Computed values

Crystal; System; Theory; Remark; Standard Gibbs energy change at 25 °C [kJ/mol]
aqueous conversion of [Cu(H2PO4)(H2O)3] (roughly tetrahedral, singlet, ligand bound by 1 phosphoryl O, protonated at phosphoryl O ×2) to [Cu(H2PO4)(H2O)] (linear, singlet, ligand bound by 1 phosphoryl O, protonated at phosphoryl O ×2); "balanced by liquid water; ligand, in any protonation state: phosphate"; LC-ωPBE-D3(BJ)/SMD//B3LYP-D4 with no outer waters; not checked against measurements; -20.8
aqueous conversion of [Cu(C3H5NO2S)(H2O)3] (square pyramidal, doublet, ligand bound by 1 amine N and 1 thiol S) to [Cu(C3H5NO2S)(H2O)2] (square planar, doublet, ligand bound by 1 amine N and 1 thiol S); "balanced by liquid water; ligand, in any protonation state: L-cysteinate"; r2SCAN-D4/SMD//B3LYP-D4 with no outer waters; not checked against measurements; 8.2